DFT results

Boltzmann equation in r2SCAN gives orthorhombic zirconium dioxide (space group Pca2$_1$) a relative coherence contribution to the lattice thermal conductivity at 600 K (BTE, r2SCAN) of 18.00 %, a lattice thermal conductivity anisotropy ratio κ$_{max}$/κ$_{min}$ at 600 K (BTE, r2SCAN) of 1.22, a lowest directional κ$_L$ at 600 K (r2SCAN, phonon BTE) of 4.11 W m⁻¹ K⁻¹, a mean fractional phonon linewidth at T = 600 K from r²SCAN Boltzmann transport calculations of 4.20 % and a r²SCAN-calculated mean κ$_{ph}$ at 600 K of 4.51 W m⁻¹ K⁻¹.